{"formula": "single Ru atom adsorbed on a suspended 2H-WSe2 monolayer", "xc": "rev-vdW-DF2", "remark": "the same atoms are lower as another defect; not checked against measurements", "binding energy of the free neutral atom to the sheet (positive if bound) [eV]": 2.53}